Simulation summary

At the r2SCAN+rVV10 level, a (001)-oriented BaZnCl4 surface (Pbcn, orthorhombic) (Cl termination above Cl and BaZn, from the bulk band edges) shows an ionization potential of 8.07 eV.